Simulation summary

Within r2SCAN, the point defect Crᵢ in cubic diamond (C) is found to have a distance from the Cr atom to its nearest neighbour, C (charge +2) of 1.74 Å, a distance from the Cr atom to its nearest neighbour, C (charge +1) of 1.73 Å, a distance from the Cr atom to its nearest neighbour, C (charge 0) of 1.72 Å and a distance from the Cr atom to its nearest neighbour, C (charge -1) of 1.76 Å.